Computed values

With hybrid DFT (HSE06), we obtain for the (11-20) facet of PtB (space group P-3m1) (7.7 Å thick film) (remark: doubtful: it includes the strain energy of another functional's geometry) a surface energy of 2.00 J/m2.
Calculations on the (010) facet of Sn3Si6C (space group Imm2) (5.9 Å thick film) with optB88-vdW (remark: doubtful: it includes the strain energy of another functional's geometry) yield a surface energy of 1.10 J/m2.
Calculations on the (001) facet of IrCaP (space group P2_13) (6.1 Å thick film) with DFT (r2SCAN) yield a surface energy of 1.45 J/m2.
With PET-MAD-S 1.6 (machine-learned potential), we obtain for the (11-20) facet of InCuPd2 (space group P3m1) (7.3 Å thick film) a surface energy of 0.93 J/m2.
With PBEsol+U, we obtain for the (100) facet of ZnAcPO (space group P4/nmm) (18.3 Å thick film) (remark: doubtful: it includes the strain energy of another functional's geometry) a surface energy of 0.92 J/m2.
With SevenNet-0 (machine-learned potential), we obtain for the (100) surface of LaY4P5 (space group Immm) (8.0 Å film) a surface energy of 1.33 J/m2.
With DFT (LDA), we obtain for the (11-20) facet of InKSbH (space group R3m) (11.3 Å thick film) (remark: doubtful: it includes the strain energy of another functional's geometry) a surface energy of 0.43 J/m2.
Calculations on the (100) surface of Ag3Cu4 (space group I4/mmm) (7.1 Å film) with DFT (LDA) (remark: doubtful: it includes the strain energy of another functional's geometry) yield a surface energy of 1.88 J/m2.